First-principles data

* diffusion of the interstitial B along the (211) twin boundary in θ-CuAl2: PBEsol (remark: not checked against measurements) E_seg relative to the same defect in bulk CuAl₂ (negative = bound) -0.64 eV